DFT results

We ran DFT-PBEsol on the tetragonal Fe3 Mn1 Ni2(110) surface in P4mm (slab thickness = 8.0 Å) and found that its E_surf is 2.34 J/m^2. We ran DFT-r2SCAN on the orthorhombic Ge6 Ta1 Zr2(001) surface in C222 (slab thickness = 6.9 Å) and found that its vacuum work function is 3.78 eV.